Computed values

Calculations on K2PdNiH6 (#164) with HSE06 yield an electronic density of states near the Fermi level (within about 0.4 eV) of 0.028 states/eV per atom.
Calculations on Se_S in Sc4SbS2 (#11) (1/8 substitution) with HSE06 yield an electronic density of states near the Fermi level (within about 0.4 eV) of 0.408 states/eV per atom.
With HISS, we obtain for CrNiP (#189) an electronic density of states near the Fermi level (within about 0.4 eV) of 0.141 states/eV per atom, a spin polarization near the Fermi level of 19.33 % and a highest spin magnetic moment among all atomic sites of 3.280 μ_B.
With HISS, we obtain for Pd2B (Pnnm) an electronic density of states near the Fermi level (within about 0.4 eV) of 0.195 states/eV per atom.
Calculations on Vac_Sr^0 (site 2 of 3) in Sr3Mn2FeO9 (#156) (45-atom simulation cell) with PBEsol yield an electronic density of states near the Fermi level (within about 0.4 eV) of 0.326 states/eV per atom, a spin polarization near the Fermi level of 19.82 %, a M_tot per cell of 10 μ_B and a highest spin magnetic moment among all atomic sites of 2.413 μ_B.
With LDA, we obtain for ordered Zr1.5Ti1.5Au (#25) an electronic density of states near the Fermi level (within about 0.4 eV) of 1.133 states/eV per atom.
With AM05, we obtain for Pb_Al in Ir3RhAl4 (#139) (1/16 substitution) an electronic density of states near the Fermi level (within about 0.4 eV) of 0.261 states/eV per atom.
Calculations on Sr2AgCu3As4 (#115) with r2SCAN+D3(BJ) yield an electronic density of states near the Fermi level (within about 0.4 eV) of 0.320 states/eV per atom.